Simulation summary

M'-LuTaO4 (P2/c) by DD-RSH-CAM -> computed Eg^dir 7.299 eV
Zn2SnSiN4 (I-4, No. 82), (001)-plane biaxial strain: -1% by r2SCAN+D3(BJ) -> average volume per atom 11.5 Å3/atom